Calculated properties

Calculations on BaAl2GeS6 [P1] with DFT-r2SCAN (remark: signs depend on the cell's orientation) yield an electro-optic coefficient r33 of 2.39 pm/V, an electro-optic coefficient r22 of 2.16 pm/V, an electro-optic coefficient r11 of 2.09 pm/V, an electro-optic coefficient r43 of -1.89 pm/V, an electro-optic coefficient r21 of -1.84 pm/V and an electro-optic coefficient r62 of -1.61 pm/V.
Calculations on orthorhombic Ag2 Ca1 S4 Si1 [I222] with DFT-r2SCAN (remark: signs depend on the cell's orientation) yield an electro-optic coefficient r63 of 2.36 pm/V, an electro-optic coefficient r41 of 1.66 pm/V and an electro-optic coefficient r52 of 1.03 pm/V.
Calculations on trigonal B1 O5 Si1 Y1 [P31] with DFT-r2SCAN (remark: signs depend on the cell's orientation) yield an electro-optic coefficient r22 of 0.39 pm/V, an electro-optic coefficient r11 of -0.38 pm/V, an electro-optic coefficient r51 of 0.34 pm/V, an electro-optic coefficient r41 of -0.20 pm/V, an electro-optic coefficient r33 of -0.17 pm/V and an electro-optic coefficient r13 of -0.10 pm/V.
With DFT-r2SCAN, we obtain for rhombohedral CBBF (CsBe2(BO3)F2) [R32] (remark: signs depend on the cell's orientation) an electro-optic coefficient r11 of -0.42 pm/V and an electro-optic coefficient r41 of 0.06 pm/V.
With r2SCAN and r2SCAN+rVV10, we obtain for Ge2OF4 [Cc] (remark: signs depend on the cell's orientation) an electro-optic coefficient r31 of -2.42 pm/V, an electro-optic coefficient r23 of 1.76 pm/V, an electro-optic coefficient r21 of 1.36 pm/V and an electro-optic coefficient r51 of -0.29 pm/V.
With DFT-r2SCAN, we obtain for LuY3O6 [C2] (remark: signs depend on the cell's orientation) an electro-optic coefficient r52 of 0.02 pm/V and an electro-optic coefficient r32 of 0.00 pm/V.
Calculations on Mg3In2Se6 [R3] with r2SCAN and r2SCAN+rVV10 (remark: signs depend on the cell's orientation) yield an electro-optic coefficient r33 of -2.87 pm/V, an electro-optic coefficient r11 of -1.93 pm/V, an electro-optic coefficient r13 of 1.68 pm/V, an electro-optic coefficient r51 of 0.85 pm/V, an electro-optic coefficient r22 of -0.14 pm/V and an electro-optic coefficient r41 of 0.10 pm/V.
Calculations on orthorhombic Al2 Ca1 F2 O8 Sr5 [Fmm2] with DFT-r2SCAN (remark: signs depend on the cell's orientation) yield an electro-optic coefficient r42 of 0.71 pm/V, an electro-optic coefficient r23 of 0.29 pm/V, an electro-optic coefficient r51 of 0.15 pm/V, an electro-optic coefficient r33 of -0.07 pm/V and an electro-optic coefficient r13 of 0.04 pm/V.
Calculations on monoclinic Ge4 S6 Si1 [Cc] with r2SCAN and r2SCAN+rVV10 (remark: signs depend on the cell's orientation) yield an electro-optic coefficient r13 of -0.87 pm/V, an electro-optic coefficient r11 of 0.82 pm/V, an electro-optic coefficient r62 of -0.68 pm/V and an electro-optic coefficient r23 of 0.47 pm/V.
Calculations on triclinic N1 Se2 [P1] with r2SCAN and r2SCAN+rVV10 (remark: signs depend on the cell's orientation) yield an electro-optic coefficient r12 of 10.2 pm/V, an electro-optic coefficient r22 of 7.95 pm/V, an electro-optic coefficient r61 of 6.73 pm/V, an electro-optic coefficient r32 of 3.99 pm/V, an electro-optic coefficient r52 of -2.18 pm/V and an electro-optic coefficient r63 of -2.00 pm/V.
Calculations on InAs3O9 [Cc] with DFT-r2SCAN (remark: signs depend on the cell's orientation) yield an electro-optic coefficient r23 of -1.46 pm/V, an electro-optic coefficient r42 of -1.18 pm/V, an electro-optic coefficient r33 of 1.00 pm/V, an electro-optic coefficient r11 of -0.81 pm/V, an electro-optic coefficient r13 of 0.55 pm/V and an electro-optic coefficient r51 of 0.47 pm/V.
Calculations on triclinic Ga1 S1 Se1 [P1] with r2SCAN and r2SCAN+rVV10 (remark: signs depend on the cell's orientation) yield an electro-optic coefficient r22 of -4.58 pm/V, an electro-optic coefficient r13 of 3.76 pm/V, an electro-optic coefficient r43 of -3.73 pm/V, an electro-optic coefficient r11 of -3.52 pm/V, an electro-optic coefficient r23 of 3.43 pm/V and an electro-optic coefficient r62 of -3.06 pm/V.
With DFT-r2SCAN, we obtain for orthorhombic Ba1 Ca1 Ga4 O8 [Imm2] (remark: signs depend on the cell's orientation) an electro-optic coefficient r51 of -1.33 pm/V, an electro-optic coefficient r13 of -1.16 pm/V, an electro-optic coefficient r33 of 1.11 pm/V, an electro-optic coefficient r42 of -0.85 pm/V and an electro-optic coefficient r23 of -0.81 pm/V.
With r2SCAN and r2SCAN+rVV10, we obtain for hexagonal P1 Sr1 [P-62m] (remark: signs depend on the cell's orientation) an electro-optic coefficient r11 of 0.38 pm/V.